Simulation summary

We ran PBE+D3(BJ) on a 2D sheet of 2H-SnS2 in P-3m1 (1 layer) and found that its average nearest-neighbor distance is 2.583 angstrom, its out-of-plane distance between the outermost atoms is 2.970 angstrom and its a is 3.661 angstrom. When monoclinic Ga3Al2P4As(0 1 0) in Cm (3.9 Å film) is calculated with WC, the E_vac − E_CBM is 3.8 eV. We ran PET-OMat-S+D3(BJ) (machine-learned potential) on Y_i (q = 0) in rhombohedral Y2Sc3N5 in R-3m (30-atom cell, from the pure elements) and found that its energy of formation is 7.8 eV. When a neutral Ru vacancy in RuB2 in Pmmn (24-atom cell, B-rich) is calculated with DFT (r2SCAN), the energy of formation is 3.3 eV. We ran HSE03 on a 2D sheet of monoclinic CrPS4 in C2/m (2 layers) and found that its largest local magnetic moment (spin contribution) is 3.064 Bohr magnetons. We ran DFT (PBE) on Cl_O (site 2 of 2) in monoclinic BaCaW2O8 in C2 (1 in 16) and found that its calculated widest DOS gap near the Fermi level E_F is 2.950 eV and its calculated energy separation between the highest filled and lowest empty states is 0.761 eV. When monoclinic ordered Hf0.6Zr0.4N(1 0 0) in C2/m (18.6 Å film) is calculated with DFT (PBE), the work function is 4.0 eV. We ran DFT (PBE) on tetragonal Sr2HfZrO6 in P4/mmm and found that its K_0 is 158 GPa. When Ge_Si (q = 0) (site 1 of 2) in trigonal Ge2Si in P3m1 (24-atom cell) is calculated with DFT (PBE), the average outward movement of the atoms coordinating the defect site is 0.041 angstrom and the maximum atomic displacement in the host lattice is 0.050 angstrom. When V_Zr (q = 0) in a sheet of ZrS2 (under -0.75% of biaxial strain in its plane, 36-atom cell, S-rich) is calculated with MACE-MPA-0 (machine-learned potential), the energy of formation is 3.5 eV. We ran DFT (PBE) on cubic Tc in Fm-3m and found that its density of states N(E) averaged over approximately E_F ± 0.4 eV is 1.112 states/eV per atom, its polarization-averaged intraband plasma energy is 10.34 eV and its direction-averaged resistivity scaling figure of merit (ρ_0λ) is 3.512 10⁻¹⁶ Ω m². We ran DFT (PBE) on tetragonal ordered Cs0.5Rb0.5(1 0 0) in P4/mmm (10.4 Å film) and found that its work function is 2.1 eV. When monoclinic Zr2NbMoC4 in C2/m is calculated with MACE-MPA-0 (machine-learned potential), the cell volume per atom is 12 Å³ per atom. We ran DFT (PBEsol) on a neutral Nb vacancy (next to 2 As and 4 P) in Nb2AsP in Imm2 (36-atom cell) and found that its density of states N(E) averaged over approximately E_F ± 0.4 eV is 0.473 states/eV per atom. We ran hybrid DFT (HSE06) on a sheet of MnSb2F12 in P-1 (2 layers) and found that its ionization energy is 9.9 eV. We ran DFT (PBE) on Br substituting for S (next to 3 Sn) in MoSn3S8 in R-3m (6.25% Br) and found that its a is 7.595 angstrom, its cell length c is 17.81 angstrom, its average of the 3 shortest interatomic distances from the doping site is 2.965 angstrom and its relative change in mean atomic volume is 2.815 %. When Ga2TeSe in P-6m2 is calculated with PBE+D3(BJ), the formation energy is -0.4 eV atom⁻¹. When the (100) surface of rutile VO2 in P42/mnm (6.9 Å film) is calculated with PBE+U, the work function is 6.1 eV. When VO2 (P21/c) is measured, the work function is 4.81 eV. We ran DFT (PBE) on a neutral Si-on-Ge antisite in Ti2SiGe in P2/m (24-atom cell, from the pure elements) and found that its energy of formation is -0.1 eV. When V_Te (q = 0) in rhombohedral PtTe in R-3m (under -1% of biaxial strain in the (0001) plane, 28-atom cell, Te-rich) is calculated with PET-OMAD-S (machine-learned potential), the energy of formation is 2.4 eV. When Sb_Te (site 3 of 3) in trigonal NbWSTe3 in P3m1 (1 in 12) is calculated with DFT (r2SCAN), the density of states N(E) averaged over approximately E_F ± 0.4 eV is 0.428 states/eV per atom. We ran DFT (PBE) on monoclinic Hf3Zr3Pd2Si8 in Pm and found that its density of states N(E) averaged over approximately E_F ± 0.4 eV is 0.404 states/eV per atom. When Pb_Sb in trigonal YGe2SbTe5 in P3m1 (1 in 4) is calculated with DFT (LDA), the calculated widest DOS gap near the Fermi level E_F is 0.521 eV and the calculated energy separation between the highest filled and lowest empty states is 0.000 eV. We ran PBE+D3(BJ) on a 2D sheet of rhombohedral PbSiAs2 in R3m (3 layers) (remark: doubtful) and found that its work function is 3.6 eV.